monoclinic hafnium oxide, complex of a Si-for-Hf substitution and an Y-for-Hf substitution (SiHf–YHf), lowest-energy configuration for each charge state by HSE06 (remark: not checked against measurements) => relaxation volume of the defect with charge -1, electron chemical potential at the VBM 9.9 Å^3, relaxation volume in charge state -1 with the Fermi level at the conduction band minimum 9.8 Å^3, biaxial strain coefficient of the formation energy ((001) plane, tensile strain positive) in charge state -1, Fermi energy at the valence-band maximum -30 meV/%, strain derivative of the defect formation energy under uniaxial tension along [100], charge state -1, Fermi level at the VBM -52 meV/%
the gas-phase ligand exchange InF3 + TiCl4 → InClF2 + TiCl3F by r²SCAN-D4//ωB97X-D3(BJ) (remark: not checked against measurements) => ΔrH(298 K) -84.5 kJ mol⁻¹
amorphous In-Zn oxide (In:Zn = 5:1), O atom (bonded to 3 In; 3.93 Å from the defect) at an O vacancy (charge +2; the missing O was bonded to 4 In; nearest metals In at 2.0 Å, In at 2.5 Å, In at 2.9 Å, In at 3.0 Å and Zn at 3.2 Å) by r2SCAN (remark: such values missed their lab check; a learned potential made the glass; includes a lasting rearrangement of the glass) => C_Q (e²qQ/h) of ¹⁷O 3.99 MHz, η (EFG) 0.30
amorphous oxide of In and Ga in the atomic ratio 3:1, O atom (bonded to 2 In and 1 Ga; 2.99 Å from the defect) at interstitial H (charge -1; as H on metal; nearest metals In at 1.9 Å, In at 1.9 Å, In at 2.4 Å, In at 3.1 Å and In at 3.2 Å) by r2SCAN (remark: such values missed their lab check; a learned potential made the glass; usually not the lowest form at this charge) => C_Q (e²qQ/h) of ¹⁷O 5.73 MHz, η (EFG) 0.60
the reaction AlH2(Cp)* → AlH2* + (Cp)* on Al/Cu-terminated θ-CuAl2(101) by rev-vdW-DF2 (remark: this method missed its lab check; no saddle was found on the path) => activation energy along the proposed path, from the adsorbed reactant 0.57 eV, maximum energy along the proposed reaction path, relative to the gas-phase reactant -0.97 eV
α-cristobalite SiO2(101) with 4.9 single silanols per nm², C atom (in C8H17N2Ni; bonded to H, N and 2 C; C-N 1.47 Å, C-C 1.52 to 1.53 Å) of the adsorbed product of the step O-H* + Ni(iPr-amd)2 → O-Ni(iPr-amd)* + HiPr-amd (iPr-amd = N,N'-diisopropylacetamidinato), coverage 0.61 per nm² by PBEsol ΔSCF on r²SCAN+rVV10 geometries (remark: not checked against measurements; the product may have lower forms) => ΔEB(C 1s) relative to C bound to 4 H in CH4(g) 0.57 eV
amorphous In-Ga-Zn oxide (In:Ga:Zn = 3:2:1), In atom (neighbours O at 2.05, 2.22, 2.29, 2.36, 2.42 and 2.51 Å; nearest metal Zn at 3.04 Å; 2.57 Å from the defect) with the most spin in its sphere at an O vacancy holding one H (charge 0; as H on metal; the missing O was bonded to 4 In; nearest metals In at 2.1 Å, In at 2.1 Å, In at 2.1 Å, In at 2.6 Å and In at 2.9 Å) by r2SCAN (remark: a learned potential made the glass; it may ionize in a larger cell; this form is never the stable one in HSE06) => atomic s spin population ρs in the PAW sphere 0.089 electrons, on-site p spin magnetisation within the PAW radius 0.053 electrons, l = 2 spin population in the atom's PAW augmentation sphere 0.008 electrons
an N dangling bond (backed by three Ga) near the interface of Si3N4 on the polar faces of Al0.25Ga0.75N, 0.9 Å into the Al0.25Ga0.75N from interface 2, the N face, (000-1), of Al0.25Ga0.75N against Si3N4, total charge 0, reaction: N• + H2 → N-H + H by LC-ωPBE (remark: one path at one site in one model; not checked against measurements) => total-energy change from separated reactants to separated products -0.36 eV